With HSE06, we obtain for a lithium substitutional in cubic diamond (C) (net charge +1 e, 2 unpaired e⁻, Li relaxed away from the ideal site) (remark: from a small supercell, whose images affect the defect strongly; rough, as a distortion around the defect is nearly unstable) a Li–C bond-stretching force constant k (3 closest C among the neighbours of Li and of its original site) of 14.5 eV/Å² and a Li–C stretching force constant for the 4th nearest C among the neighbors of Li and of its initial site of 1.3 eV/Å².